compound & case & method & remark & result \\
\hline
bare C54-TiSi2(001) & S atom (bonded to 2 O, and to Si of the surface) of intact adsorbed SO2, coverage 0.64 per nm² & r2SCAN ΔSCF on r2SCAN+rVV10 geometries & not checked against measurements; the thin slab distorts; the surface is metastable, as it has a lower form; at best metastable, as a reacted form is lower & E$_B$(S 2p3/2) + Φ(adsorbate-free surface) − E$_B$(S 2p3/2 of S bonded to 2 O in gas-phase SO$_2$) -5.79 eV; initial-state S 2p3/2 binding energy shift (vs. S bound to 2 O in gaseous SO$_2$, work function of the adsorbate-free surface added) -1.46 eV; final-state (FS) term of the S 2p3/2 CLS (ref. S bound to 2 O in SO$_2$ gas, adsorbate-free surface WF added) -4.33 eV \\
(101)-oriented alpha-cristobalite SiO$_2$ with a silanol number of 4.9 OH/nm2 (all single silanols) & reaction O-H* + O-Zr(NMe2)3* → (O)2Zr(NMe2)2* + HNMe2 (later ligand exchange; following O-H* + Zr(NMe2)4 → O-Zr(NMe2)3* + HNMe2; the grafted Zr is bonded to one O and one OH of the surface), computational cell spanning 1.63 nm^2 & HSE06-D3(BJ)//r2SCAN+rVV10 & r2SCAN+rVV10 missed its lab check on barriers; the starting surface has a lower form & E$_a$ 0.04 eV; activation barrier for the reverse reaction, starting from the adsorbed products 1.13 eV; overall ΔE‡ including the desorption step (greatest rise from any state to any that follows it) 0.83 eV \\
reaction Ru(acac)2(CO)2* → Ru(acac)(CO)2* + acac* on Al-terminated RuAl(100) precovered with 2.5 CH3 per nm² & 1.61 nm² cell, acac: acetylacetonate & harmonic transition-state theory on r2SCAN+rVV10//rev-vdW-DF2 & the same calculation in rev-vdW-DF2 missed its lab check on clean surfaces' barriers; may be too fast, as any rise to the separated fragments isn't counted & log10 of the rate constant of the forward reaction in s⁻¹ at 200 °C 4.5; log10 of the rate constant of the forward reaction in s⁻¹ at 300 °C 6.1; log10 of the rate constant of the forward reaction in s⁻¹ at 400 °C 7.3 \\
HfO$_2$ (Pca2₁) doped with Sn at 6.25% of the cation sublattice & Hf$_{30}$Sn$_2$O$_{64}$ SQS (one configuration), (001) film strained biaxially by 0%, collective polarization reversal, o-t-o path & r2SCAN+rVV10 & - & mean anion–cation relative displacement 0.561 angstrom; path-averaged effective charge of an anion -1.94 e \\
transition state for the oxidative addition reaction Pt(CH$_2$CHCH$_2$)$_2$ + H$_2$O → PtH(CH$_2$CHCH$_2$)$_2$(OH) in the gas phase & singlet reaction channel & ωB97X-D3(BJ) & - & absolute frequency of the imaginary mode 1038 cm-1; net charge of the first reactant fragment from Hirshfeld population analysis 0.16 e \\
a-InGaZnO (In:Ga:Zn = 4:1:1) & O atom (neighbours In at 2.03 Å (which has 5 O), In at 2.11 Å (5 O), In at 2.19 Å (4 O); 2.59 Å from the defect) at an O vacancy (charge +2; the missing O was bonded to 3 In; nearest metals In at 2.3 Å, In at 2.5 Å, In at 2.8 Å, In at 3.0 Å and In at 3.1 Å) & LAK on r2SCAN geometries & such values missed their lab check; a learned potential made the glass & nuclear quadrupole coupling constant C_Q of ¹⁷O 4.40 MHz; asymmetry parameter η of the electric field gradient tensor 0.51 \\
Si$_3$N$_4$/GaN(1$\bar{1}$00) interface with a nearby nitrogen vacancy & site in the amorphous Si$_3$N$_4$ film, 5.2 Å off interface 2, CN = 3 (Si) & HSE06 & one site in one model; one charge is only metastable; this method missed its lab check; includes rebonding & mass-weighted atomic displacement on charge capture or emission, ΔQ (+1/-1) 17.5 amu^½ Å \\
hydroxylated monoclinic ZrO2(-111), with 4.5 bridging OH per nm² & surface Zr atom (bonded to 6 O, and to Cl of the adsorbate; 1.5 Å below the adsorbate-free surface's top heavy atom; one of 2 alike) beside intact adsorbed MoOCl4, coverage 0.75 per nm² & r2SCAN ΔSCF on r2SCAN+rVV10 geometries & its lab check passed, but had no case like this; a bond of the surface opens; less sure for a transition metal in a compound & ΔE$_B$(Zr 3d5/2) relative to the substrate line 0.08 eV; initial-state contribution to the Zr 3d5/2 core-level shift relative to the substrate peak 0.09 eV; Zr 3d5/2 core-level shift from the substrate line (final-state part only) -0.01 eV \\
Mo(110) with no preadsorbed species & band of the C-H stretch of CH3 bonded to N (the higher in wavenumber of 2 such; 2 modes per cell) at the reacting site before the step NMe2* → MeN=CH2* + H* (earlier: NMe2 is adsorbed alone), slab model with a cell area of 1.1 nm² & PBEsol & such values missed their lab check in r2SCAN+rVV10 & intensity-weighted mean harmonic frequency 2909 cm-1 \\
a-InZnO (In:Zn = 1:5) & Zn atom (bonded to 3 O; to 4 O without the defect; 2.25 Å from the defect) at an O vacancy (charge +2; the missing O was bonded to 4 Zn; nearest metals Zn at 2.0 Å, Zn at 2.1 Å, Zn at 2.3 Å, Zn at 2.5 Å and Zn at 3.3 Å) & HSE06 on r2SCAN geometries & such values missed their lab check; a learned potential made the glass; includes a lasting rearrangement of the glass & C_Q(⁶⁷Zn) 49.6 MHz \\
an O vacancy with added H and F near the interface of amorphous HfO2 on amorphous SiO2 & 0.3 Å into the amorphous HfO2 from interface 1 & HSE06 & one site in one model; a lower structure may be missing; not checked against measurements & energy to remove the bound H and F as free atoms at constant charge +2 7.61 eV; energy to remove the bound H and F as free atoms, with E$_F$ at the VBM of amorphous HfO$_2$ 7.61 eV; binding energy vs. free H + free F atoms (bound if > 0), Fermi energy at the centre of the a-HfO$_2$ gap 7.61 eV \\
AlN(0001) with 0.75 ML OH and 0.25 ML H$_2$O on the top-layer Al sites & etch step *Al + *OH + HCl(g) → *Al-Cl + H2O(g) (HCl turning OH into H2O), lateral cell size: 1.00 nm² & r2SCAN+rVV10 & other bonds change too; the polar slab has an unscreened field; the surface is metastable, as it has a lower form & change in supercell dipole along the outward surface normal, from the pre-reaction surface to the post-reaction surface free of gaseous products -0.09 e Å \\